Task: estimate the r2SCAN ΔSCF on r2SCAN+rVV10 geometries result for a surface Zn atom (bonded to 4 O; 1.3 Å below the adsorbate-free surface's top heavy atom; one of 3 alike) beside intact adsorbed Mo(CO)6 on hydroxylated wurtzite ZnO(0001), with 5.6 bridging OH per nm² (coverage 0.92 per nm²) (remark: its lab check passed, but had no case like this; the slab has an unscreened polarization field; the slab's own field lowers the top's lines by roughly 0.2 eV against the substrate's; a bond of the surface opens).
Answer: Zn 2p3/2 binding energy shift relative to the substrate peak 0.37 eV and initial-state contribution to the Zn 2p3/2 core-level shift relative to the substrate peak 0.11 eV